Relaxed structures from a DFT study of RuF adsorbed on Ru/Si-terminated CsCl-type RuSi(110) precovered with 14.4 Ru per nm²

They can include metastable forms and reference structures, such as a clean host or a free molecule. Learned potentials proposed many of the starting structures, and made any amorphous part.

A slab (FRu47Si32), relaxed in rev-vdW-DF2 with the first 32 atoms held:
80
Lattice="10.1525 0 0 -3.3842 9.5719 0 0 0 25" pbc="T T F"
Ru 0.846 1.196 6
Si 3.384 1.196 6
Ru 5.922 1.196 6
Si 8.46 1.196 6
Si 0 3.59 6
Ru 2.538 3.59 6
Si 5.076 3.59 6
Ru 7.614 3.59 6
Ru -0.846 5.982 6
Si 1.692 5.982 6
Ru 4.23 5.982 6
Si 6.768 5.982 6
Si -1.692 8.375 6
Ru 0.846 8.375 6
Si 3.384 8.375 6
Ru 5.922 8.375 6
Si 0 0 8.072
Ru 2.538 0 8.072
Si 5.076 0 8.072
Ru 7.614 0 8.072
Ru -0.846 2.393 8.072
Si 1.692 2.393 8.072
Ru 4.23 2.393 8.072
Si 6.768 2.393 8.072
Si -1.692 4.786 8.072
Ru 0.846 4.786 8.072
Si 3.384 4.786 8.072
Ru 5.922 4.786 8.072
Ru -2.538 7.179 8.072
Si 0 7.179 8.072
Ru 2.538 7.179 8.072
Si 5.076 7.179 8.072
Ru 0.851 1.19 10.095
Si 3.377 1.19 10.103
Ru 5.909 1.194 10.107
Si 8.422 1.184 10.123
Si -0.007 3.602 10.114
Ru 2.55 3.576 10.108
Ru 7.622 3.596 10.13
Si 1.695 5.949 10.113
Ru -0.849 5.991 10.114
Ru 4.232 5.982 10.13
Ru 0.835 8.379 10.101
Si 3.405 8.376 10.122
Ru 5.925 8.375 10.11
Si 5.085 3.589 10.176
Si 6.76 5.978 10.186
Si -1.72 8.352 10.165
Ru -0.81 2.325 12.11
Ru 0.819 4.785 12.133
Ru 2.482 7.19 12.114
Ru 2.536 0.019 12.187
Si 5.103 0.051 12.161
Si 1.735 2.438 12.155
Ru 4.219 2.364 12.206
Ru 5.904 4.749 12.181
Ru -2.528 7.191 12.166
Si -0.025 7.19 12.199
Ru 4.249 9.525 12.159
Si 6.761 9.519 12.26
Si -1.693 4.81 12.365
Si 5.124 7.198 12.402
Si 6.895 2.521 12.539
Si 3.459 4.942 12.469
Ru 0.817 1.34 14.077
Ru 0.937 8.386 14.078
Ru 5.941 1.039 14.178
Ru 2.426 3.577 14.151
Ru -0.719 6.12 14.197
Ru -0.367 3.573 14.326
Ru 5.932 8.535 14.284
Ru 8.425 1.476 14.366
Ru 7.312 4.105 14.413
Ru 4.73 5.837 14.386
Ru 1.898 6.032 14.368
Ru 3.431 8.021 14.354
Ru 3.319 1.119 14.476
Ru 4.925 3.346 14.455
Ru -1.512 8.61 14.595
F 7.174 8.103 15.921

A slab (FRu47Si32), relaxed in rev-vdW-DF2 with the first 32 atoms held:
80
Lattice="10.1525 0 0 -3.3842 9.5719 0 0 0 25" pbc="T T F"
Ru 0.846 1.196 6
Si 3.384 1.196 6
Ru 5.922 1.196 6
Si 8.46 1.196 6
Si 0 3.59 6
Ru 2.538 3.59 6
Si 5.076 3.59 6
Ru 7.614 3.59 6
Ru -0.846 5.982 6
Si 1.692 5.982 6
Ru 4.23 5.982 6
Si 6.768 5.982 6
Si -1.692 8.375 6
Ru 0.846 8.375 6
Si 3.384 8.375 6
Ru 5.922 8.375 6
Si 0 0 8.072
Ru 2.538 0 8.072
Si 5.076 0 8.072
Ru 7.614 0 8.072
Ru -0.846 2.393 8.072
Si 1.692 2.393 8.072
Ru 4.23 2.393 8.072
Si 6.768 2.393 8.072
Si -1.692 4.786 8.072
Ru 0.846 4.786 8.072
Si 3.384 4.786 8.072
Ru 5.922 4.786 8.072
Ru -2.538 7.179 8.072
Si 0 7.179 8.072
Ru 2.538 7.179 8.072
Si 5.076 7.179 8.072
Ru 0.837 1.192 10.126
Ru 5.9 1.198 10.102
Si 8.479 1.218 10.111
Si -0.027 3.599 10.116
Ru 2.547 3.569 10.102
Si 5.095 3.616 10.149
Ru 7.609 3.585 10.103
Ru -0.838 5.973 10.116
Si 1.706 6.007 10.111
Ru 4.228 5.976 10.104
Ru 0.845 8.366 10.126
Si 3.402 8.353 10.116
Ru 5.911 8.38 10.116
Si 3.373 1.181 10.17
Si 6.775 5.992 10.174
Si -1.697 8.369 10.185
Ru 7.584 0.067 12.097
Ru 0.919 4.78 12.097
Ru -2.536 7.182 12.131
Ru 2.543 0.008 12.179
Si 1.673 2.337 12.193
Ru -0.847 2.443 12.159
Ru 4.24 2.406 12.21
Si 6.768 2.423 12.219
Si 3.411 4.795 12.219
Ru 5.909 4.767 12.156
Ru 2.585 7.194 12.161
Si 1.646 9.536 12.193
Si 10.128 0.007 12.319
Si 0.015 7.158 12.318
Si -1.709 4.873 12.503
Si 5.165 7.194 12.503
Ru 5.982 1.047 14.096
Ru 2.377 3.595 14.095
Ru 0.91 1.259 14.209
Ru 7.514 3.424 14.234
Ru 4.109 5.833 14.232
Ru 0.884 8.456 14.208
Ru 8.512 0.986 14.32
Ru -0.121 4.026 14.322
Ru 1.478 5.96 14.322
Ru -1.117 6.535 14.331
Ru 6.534 8.303 14.332
Ru 3.836 8.407 14.322
Ru 3.544 1.421 14.541
Ru 5.021 3.512 14.481
Ru -1.294 8.937 15.306
F -1.331 8.881 17.159

A slab (FRu47Si32), relaxed in rev-vdW-DF2 with the first 32 atoms held:
80
Lattice="10.1525 0 0 -3.3842 9.5719 0 0 0 25" pbc="T T F"
Ru 0.846 1.196 6
Si 3.384 1.196 6
Ru 5.922 1.196 6
Si 8.46 1.196 6
Si 0 3.59 6
Ru 2.538 3.59 6
Si 5.076 3.59 6
Ru 7.614 3.59 6
Ru -0.846 5.982 6
Si 1.692 5.982 6
Ru 4.23 5.982 6
Si 6.768 5.982 6
Si -1.692 8.375 6
Ru 0.846 8.375 6
Si 3.384 8.375 6
Ru 5.922 8.375 6
Si 0 0 8.072
Ru 2.538 0 8.072
Si 5.076 0 8.072
Ru 7.614 0 8.072
Ru -0.846 2.393 8.072
Si 1.692 2.393 8.072
Ru 4.23 2.393 8.072
Si 6.768 2.393 8.072
Si -1.692 4.786 8.072
Ru 0.846 4.786 8.072
Si 3.384 4.786 8.072
Ru 5.922 4.786 8.072
Ru -2.538 7.179 8.072
Si 0 7.179 8.072
Ru 2.538 7.179 8.072
Si 5.076 7.179 8.072
Ru 0.838 1.19 10.13
Ru 5.91 1.21 10.107
Si 8.466 1.182 10.115
Si 0.038 3.6 10.123
Ru 2.552 3.592 10.105
Si 5.083 3.595 10.102
Ru 7.61 3.595 10.095
Ru -0.849 5.982 10.111
Si 1.67 5.981 10.121
Ru 4.241 5.979 10.1
Ru 0.844 8.376 10.13
Si 3.38 8.408 10.113
Ru 5.925 8.366 10.114
Si 3.374 1.195 10.177
Si 6.795 6.005 10.165
Si -1.685 8.379 10.186
Ru 9.268 2.457 12.111
Ru 2.592 7.165 12.114
Ru 4.254 9.57 12.133
Ru 2.553 0.033 12.182
Si 6.724 2.347 12.154
Ru 4.239 2.42 12.206
Si 3.358 4.734 12.161
Ru 0.826 4.829 12.158
Ru 5.922 4.764 12.186
Si 5.1 7.167 12.198
Ru 7.602 7.164 12.167
Si -1.684 4.838 12.258
Si -0.049 7.157 12.403
Si 6.766 9.546 12.365
Si 1.563 2.261 12.543
Si 1.614 9.413 12.472
Ru 7.642 3.448 14.076
Ru 4.139 5.973 14.078
Ru 6.032 1.209 14.151
Ru 2.519 3.75 14.178
Ru 5.794 8.239 14.195
Ru 8.821 1.213 14.329
Ru -0.858 5.821 14.284
Ru 1.145 0.679 14.412
Ru 0.034 3.305 14.367
Ru 1.642 6.334 14.354
Ru 3.175 8.323 14.369
Ru 0.347 8.522 14.388
Ru 3.532 1.442 14.456
Ru 5.14 3.665 14.475
Ru 6.586 5.746 14.592
F -2.102 6.256 15.92

A slab (Ru46Si32), relaxed in rev-vdW-DF2 with the first 32 atoms held:
78
Lattice="10.1525 0 0 -3.3842 9.5719 0 0 0 25" pbc="T T F"
Ru 0.846 1.196 6
Si 3.384 1.196 6
Ru 5.922 1.196 6
Si 8.46 1.196 6
Si 0 3.59 6
Ru 2.538 3.59 6
Si 5.076 3.59 6
Ru 7.614 3.59 6
Ru -0.846 5.982 6
Si 1.692 5.982 6
Ru 4.23 5.982 6
Si 6.768 5.982 6
Si -1.692 8.375 6
Ru 0.846 8.375 6
Si 3.384 8.375 6
Ru 5.922 8.375 6
Si 0 0 8.072
Ru 2.538 0 8.072
Si 5.076 0 8.072
Ru 7.614 0 8.072
Ru -0.846 2.393 8.072
Si 1.692 2.393 8.072
Ru 4.23 2.393 8.072
Si 6.768 2.393 8.072
Si -1.692 4.786 8.072
Ru 0.846 4.786 8.072
Si 3.384 4.786 8.072
Ru 5.922 4.786 8.072
Ru -2.538 7.179 8.072
Si 0 7.179 8.072
Ru 2.538 7.179 8.072
Si 5.076 7.179 8.072
Ru 0.838 1.201 10.128
Ru 5.906 1.198 10.109
Si 8.478 1.209 10.116
Si -0.037 3.598 10.124
Ru 2.545 3.574 10.109
Ru 7.605 3.576 10.096
Ru -0.832 5.976 10.103
Si 1.698 6.003 10.116
Ru 4.221 5.969 10.095
Si 3.405 8.343 10.124
Ru 0.852 8.37 10.128
Ru 5.911 8.386 10.103
Si 3.363 1.167 10.165
Si 5.099 3.621 10.155
Si 6.764 5.977 10.159
Si -1.698 8.367 10.161
Ru 7.587 0.043 12.108
Ru 0.896 4.775 12.107
Ru 7.612 7.175 12.096
Ru 2.542 0.006 12.179
Ru -0.849 2.42 12.166
Si 1.691 2.368 12.197
Ru 4.237 2.403 12.193
Si 6.793 2.462 12.21
Si 3.441 4.832 12.209
Ru 5.923 4.787 12.165
Ru 2.564 7.186 12.166
Si 1.669 9.562 12.197
Si -0.006 0.018 12.351
Si 0.017 7.178 12.352
Si -1.647 4.933 12.605
Si 5.199 7.271 12.606
Ru 6.052 1.11 14.095
Ru 2.413 3.685 14.094
Ru 0.92 1.356 14.194
Ru 7.511 3.436 14.25
Ru 4.118 5.834 14.249
Ru 0.968 8.499 14.193
Ru 8.564 0.898 14.335
Ru -0.12 3.984 14.35
Ru 1.375 5.984 14.335
Ru -1.228 6.643 14.32
Ru 6.672 8.239 14.317
Ru 3.484 1.341 14.445
Ru 3.792 8.394 14.351
Ru 4.965 3.433 14.472
